Calculated properties

formula  system  functional  remark  ΔE_seg vs. mid-slab site (< 0 if segregation is favored) [eV per Al]
substrate-free ultrathin film of anatase-type TiO2 (parent space group I41/amd, (101) orientation, 6 cation layers)  unpassivated slab, 2×1 in-plane supercell, 2 Al in place of Ti and 1 missing O per 39 Å², dopants in the second cation plane  r2SCAN on r2SCAN+rVV10 geometries  the same calculation in r2SCAN+rVV10 missed its lab check  -0.060
unsupported 6-cation-layer ZrO2 (001) slab cleaved from the antipolar Pbca phase  clean film indexed on a 10.1 × 5.3 × 5.1 Å cell, 1 Al_Zr with 1 interstitial H per 53 Å² surface supercell, dopants in the outer cation layer  r2SCAN+rVV10  this method missed its lab check; includes a lasting rearrangement of the host with the dopants in the middle; includes a rearrangement of a face with the dopants in the middle  -1.764
a free-standing (111) film of 6 cation layers cut from polar orthorhombic (Pca21) HfO2  polar axis c, with 1 × (OH⁻ added on the positive face and H⁺ added on the negative face), doped with 2 Al for Hf and 1 O vacancy per 45 Å² cell, dopants in the outermost cation layer at the polarization's positive face  PBEsol on r2SCAN+rVV10 geometries  the same calculation in r2SCAN+rVV10 missed its lab check; includes a lasting rearrangement of the host; the doped film is only metastable with the dopants in the middle  -0.848